Computed values

half-Heusler CdLiAs by r2SCAN => average high-frequency dielectric constant ε∞ 11.60
tetragonal ZnAg2GeSe4 [I-4, no. 82] by r2SCAN => average high-frequency dielectric constant ε∞ 8.37
orthorhombic HfO5S [Pnma, no. 62] by r2SCAN => average high-frequency dielectric constant ε∞ 2.76
β-MgMoO4 [C2/m] by r2SCAN => average high-frequency dielectric constant ε∞ 3.20, isotropic average of the static dielectric tensor 7.0, average polar phonon energy 71 meV, mean phonon frequency 50 meV [measured: static permittivity = 7.07 (ceramic, microwave frequency)]